With r2SCAN+rVV10, we obtain for LaPdNiSb<sub>2</sub> [P4/nmm, #129] a formation energy per atom of -0.9 eV/atom.
Calculations on Mn<sub>6</sub>Ge<sub>2</sub>P [P-62m, #189] with MACE-MPA-0 (machine-learned potential) yield a formation energy per atom of -0.3 eV/atom.
With LDA, we obtain for Pb<sub>2</sub>TiRuO<sub>6</sub> [Pm, #6] (remark: doubtful: it includes the strain energy of another functional's geometry) a formation energy per atom of -1.9 eV/atom.
With SevenNet-0+D3(BJ) (machine-learned potential), we obtain for YAgSe2 [P-421m] a formation energy per atom of -1.3 eV/atom.
Calculations on HfMoS2TeSe [Imm2] with MS1 (remark: doubtful: it includes the strain energy of another functional's geometry) yield a formation energy per atom of -0.8 eV/atom.
Calculations on Ti<sub>5</sub>WRu<sub>6</sub> [Immm, #71] with r2SCAN-L (remark: doubtful: it includes the strain energy of another functional's geometry) yield a formation energy per atom of -0.6 eV/atom.
With PET-OMat-S (machine-learned potential), we obtain for TiTa<sub>2</sub>Nb<sub>3</sub>Ge<sub>3</sub> [R3, #146] a formation energy per atom of 0.0 eV/atom.
With LDA, we obtain for wurtzite CdO [P63mc] a formation energy per atom of -1.1 eV/atom. In the lab, CdO (fcc, Fm-3m) shows a formation enthalpy of -258.2 kJ/mol (298 K).
Calculations on IrBiSb [P2<sub>1</sub>/c, #14] with PET-OMat-S (machine-learned potential) yield a formation energy per atom of -0.2 eV/atom.
With MACE-MPA-0 (machine-learned potential), we obtain for ordered Ta<sub>2</sub>Se<sub>0.25</sub>S<sub>0.75</sub> [I4mm, #107] (remark: doubtful: it includes the strain energy of another functional's geometry) a formation energy per atom of -0.5 eV/atom.
With r2SCAN, we obtain for CoNi<sub>2</sub> [C2/c, #15] a formation energy per atom of 0.0 eV/atom.
Calculations on Cd<sub>2</sub>ZnS<sub>3</sub> [Cc, #9] with TM (remark: doubtful: it includes the strain energy of another functional's geometry) yield a formation energy per atom of -0.7 eV/atom.
Calculations on ordered Cd<sub>0.2</sub>Hg<sub>0.4</sub>Zn<sub>0.4</sub>Se [Imm2, #44] with LDA yield a formation energy per atom of -0.4 eV/atom.
With PET-OMAD-S (machine-learned potential), we obtain for In<sub>2</sub>Au<sub>4</sub>BiSb [Amm2, #38] a formation energy per atom of -0.1 eV/atom.
Calculations on Ni<sub>5</sub>Ag<sub>3</sub> [Cmmm, #65] with HSE06 (remark: doubtful: it includes the strain energy of another functional's geometry) yield a formation energy per atom of 0.2 eV/atom.
Calculations on Na<sub>2</sub>CdSTe [P3m1, #156] with PBEsol yield a formation energy per atom of -0.8 eV/atom.